First-principles data

Calculations on Al2B6N5P3 in P3m1, No. 156 with GFN1-xTB (tight binding) yield a calculated gap between the highest occupied and lowest unoccupied levels of 0.000 eV.
With optB86b-vdW, we obtain for a 2D sheet of Ni5SiSe2 a calculated gap between the highest occupied and lowest unoccupied levels of 0.000 eV.
With HSE, we obtain for the point defect O_{F} (site 1 of 3) in SnF3 in C2/c, No. 15 (1 in 36) a calculated gap between the highest occupied and lowest unoccupied levels of 1.391 eV, a total spin magnetic moment of the cell of 1 μB and a maximum local spin moment of 0.444 μB.
Calculations on the point defect Pt_{Ag} in AgHg2AlTe4 in I-42m, No. 121 (1 in 4) with GGA-PBEsol yield a calculated gap between the highest occupied and lowest unoccupied levels of 0.000 eV.
With HISS, we obtain for vanadium substituting for zirconium in K2NiF4-type Ba2ZrO4 (1 in 5) a calculated gap between the highest occupied and lowest unoccupied levels of 4.487 eV, a total spin magnetic moment of the cell of 1 μB and a maximum local spin moment of 0.864 μB.
With r²SCAN, we obtain for Sb substituting for S (site 3 of 3) in Ca6S5 in C2/m (1 in 15) a calculated gap between the highest occupied and lowest unoccupied levels of 0.228 eV.
With HSE, we obtain for the point defect Fe_{Pb} (3-fold site) in Pb3O4 in P4_2/mbc, No. 135 (1 in 12) a calculated gap between the highest occupied and lowest unoccupied levels of 1.512 eV, a total spin magnetic moment of the cell of 4 μB and a maximum local spin moment of 3.611 μB.
With GGA-PBEsol, we obtain for the point defect I_{Te} (site 3 of 3) in Cu2SiTe3 in Cc, No. 9 (1 in 18) a calculated gap between the highest occupied and lowest unoccupied levels of 0.000 eV.
With GFN1-xTB (tight binding), we obtain for the point defect Bi_{Sn} (next to 4 Si) in SnGe2Si4 in Cm, No. 8 (1 in 6) a calculated gap between the highest occupied and lowest unoccupied levels of 0.000 eV.
With M06-SX, we obtain for H4FeO2Br2 in C2/m a calculated gap between the highest occupied and lowest unoccupied levels of 4.530 eV and a maximum local spin moment of 3.707 μB.
With HSE, we obtain for Ta substituting for Cd in stannite Cu2CdGeSe4 in I-42m (1 in 4) a calculated gap between the highest occupied and lowest unoccupied levels of 0.000 eV.
With r2SCANh, we obtain for the point defect P_{Se} (4-fold site) in Sr2SnSe4 in Ama2, No. 40 (1 in 16) a calculated gap between the highest occupied and lowest unoccupied levels of 1.202 eV, a total spin magnetic moment of the cell of 1 μB and a maximum local spin moment of 0.287 μB.
Calculations on the point defect Mn_{V} in α-V2O5 in Pmmn, No. 59 (1 in 8) with PBE0 yield a calculated gap between the highest occupied and lowest unoccupied levels of 3.600 eV, a total spin magnetic moment of the cell of 2 μB and a maximum local spin moment of 2.275 μB.
Calculations on the point defect W_{Ti} in TiS3 in P2_1/m, No. 11 (1 in 8) with HSE06+D3(BJ) yield a calculated gap between the highest occupied and lowest unoccupied levels of 0.646 eV.
With r2SCAN+rVV10, we obtain for the point defect Cl_{Te} in Pb2SnSe2Te in P-3m1, No. 164 (1 in 4) a calculated gap between the highest occupied and lowest unoccupied levels of 0.000 eV.
With HSE, we obtain for the point defect W_{Ti} in Hf2TiInN in P4/mmm, No. 123 (1 in 6) a calculated gap between the highest occupied and lowest unoccupied levels of 0.000 eV.